Calculated properties

At the MACE-MPA-0 (machine-learned potential) level, trigonal Co2GaGe2 (P-3m1) shows a VRH shear modulus G of 60.39 GPa, a Young's modulus (Voigt–Reuss–Hill average) of 159.3 GPa, a C11 of 214.0 GPa, a C12 of 92.45 GPa, a C13 of 107.4 GPa and a C33 of 296.1 GPa.
According to PET-OMAD-S+D3(BJ) (machine-learned potential), SrMg5TeSe5 (P1) has a VRH shear modulus G of 37.24 GPa, a Young's modulus (Voigt–Reuss–Hill average) of 92.55 GPa, a maximum phonon frequency at Γ (simulation cell) of 307.8 cm^-1, a formation energy referenced to the C2/m phases of SrMg5Te6 and SrMg5Se6 of 12.85 meV per atom, a ν (Hill average) of 0.243 and a polycrystalline longitudinal sound velocity of 4.850 km s⁻¹.